lanthanum ruthenium silicide (LaRuSi) [P4/nmm], -1.5% biaxial strain parallel to (001) by GGA-PBEsol => strain along the (001) plane normal 1.278 %
chromium hafnium titanium nitride (Cr₂HfTiN₄) [P2/m], +1.2% shear deformation between [100] and [010] by WC => DOS within ~0.2 eV of EF 0.257 states/eV per atom, degree of spin polarisation around EF -68.45 %, maximum local spin moment 2.178 Bohr magnetons
14H-SiC [P3m1], +1.6% biaxial strain in the (0001) plane by PBE0@PBE => computed minimum vertical band gap 4.574 eV; vs measured: unstrained SiC (cubic, F-43m): smallest direct gap = 6.0 eV (300 K)
Fe₂O₉Se₃ [P6₃/m] by HSEsol (remark: not the ground state) => maximum local spin moment 4.217 Bohr magnetons
zirconium platinum sulfide (ZrPtS₄) [P2/m], under uniaxial strain of -1.5% in the [010] direction by GW (G0W0 from PBE) => computed band gap 1.2 eV
lithium barium nitride (LiBa₃N) [P6₃/mmc] by MS2 => DOS within ~0.2 eV of EF 0.702 states/eV per atom
K-Ag-Au-Bi compound K₄AgAuBi₂ [C2/m], -0.5% biaxial strain parallel to (100) by r²SCAN => computed minimum vertical band gap 1.468 eV
C15 LuNi₂, under uniaxial strain of -0.8% in the [001] direction by r²SCAN => DOS within ~0.2 eV of EF 0.613 states/eV per atom
Co-Al compound CoAl₃ [Pm3̄m], under uniaxial strain of +1.2% in the [111] direction by GGA-PBEsol => DOS within ~0.2 eV of EF 0.377 states/eV per atom, mean Fermi speed 5.465 10⁵ m/s, strain energy per atom 0.982 meV/atom, applied uniaxial stress (σ > 0 for tension) 1.960 GPa
CeOSe [F4̄3m] by r²SCAN => cell volume per atom 21 Å³ per atom
Mg4PI5 [P-62m] by PET-OMAD-S (machine-learned potential) (remark: without LO-TO splitting) => top zone-centre optical mode 382 cm⁻¹
Fe-Co-Cu compound Fe₃Co₂Cu₇ [P4̄m2], in the unit cell of Fe₃Co₂Ni₇ by GGA-PBEsol => magnetization M 0.9 μB per atom
wurtzite magnesium telluride, ε_biax = -4.5% in the (0001) plane, all other strains zero by GW (G0W0 from PBE) => computed band gap 4.0 eV; vs measured: unstrained MgTe (β, wurtzite, P63mc): band gap = 3.49 eV (direct)
aluminum molybdenum nitride (AlMoN₂) [P6₃/mmc] by PET-OMat-S (machine-learned potential) => cell volume per atom 9 Å³ per atom
CoCsO₄P [P2₁] by PBE+U => maximum local spin moment 2.710 Bohr magnetons
rocksalt baria by revPBE+D3(BJ) => cell volume per atom 21 Å³ per atom
niobium tungsten telluride (NbWTe₄) [P3̄m1] by rev-vdW-DF2 => E_f -0.2 eV/atom
HgO (mercury oxide) [F4̄3m] by r²SCAN => elastic modulus C11 98.93 GPa, elastic modulus C12 97.56 GPa, elastic modulus C44 -9.23 GPa
Ti-Nb-Ru compound TiNbRu₂ [Fm3̄m], P = 10 GPa by r²SCAN (remark: doubtful) => DOS within ~0.2 eV of EF 0.723 states/eV per atom
indium gallium aluminum antimonide (InGa₂AlSb₄) [Pmm2], -0.8% biaxial strain parallel to (001) by LDA => cell volume per atom 29 Å³ per atom
indium aluminum gallium nitride (InAl₄GaN₆) [P3m1] by PET-OMat-S (machine-learned potential) => E_f -1.0 eV/atom
zinc rhenium sulfide (ZnReS₄) [P2/m], in the unit cell of CrReS₄ by GGA-PBEsol => mean nearest-neighbour distance 2.218 Å, average distance from the Zn site to its 6 nearest neighbors 2.376 Å
BiTeCl (bismuth tellurium chloride) [P6₃mc] by PET-MAD-S 1.6+D3(BJ) (machine-learned potential) => cell volume per atom 33 Å³ per atom
Pb3SiO8 [Cmmm] by GGA-PBE => E_f -1.2 eV/atom
Ga₂NP [P3m1] by GGA-PBEsol => lattice parameter along the a axis 3.513 Å, unit cell dimension c 17.35 Å, ρ 4.956 g/cm3, mean nearest-neighbour distance 2.087 Å
vanadium platinum selenide (VPtSe₄) [P2/m] by LDA => DOS within ~0.2 eV of EF 0.509 states/eV per atom, degree of spin polarisation around EF 64.63 %, maximum local spin moment 1.184 Bohr magnetons
Cd3ZnS3Se [R3m], +2.4% biaxial strain in the (10-10) plane by GGA-PBEsol => strain energy per atom 7.608 meV/atom, mean biaxial stress (tension positive) 2.103 GPa
BaClSb [Cc], under uniaxial strain of +1% in the [010] direction by GGA-PBE => lattice parameter along the a axis 9.764 Å, cell length b 5.349 Å, unit cell dimension c 9.996 Å, ρ 4.265 g/cm3, mean nearest-neighbour distance 2.983 Å, shortest Ba nearest-neighbour distance 3.313 Å
lithium silver chloride (LiAgCl₂) [P4/mmm] by GGA-PBEsol => average electron effective mass 0.33 m₀
Au-Ag-In compound AuAg₂In₃ [Fmm2] by MACE-MPA-0 (machine-learned potential) (remark: without LO-TO splitting) => top zone-centre optical mode 164 cm⁻¹
Li₂O (dilithium oxide) [Pn3̄m] by HSE03 => computed band gap 4.1 eV; vs measured: Li2O (Fm-3m): band gap = 8.0 eV (single crystal)
cubic strontium titanium oxide, P = 4 GPa by LDA => computed minimum vertical band gap 2.156 eV; vs measured: SrTiO3 (cubic perovskite, Pm-3m) at ambient pressure: smallest direct gap = 3.75 eV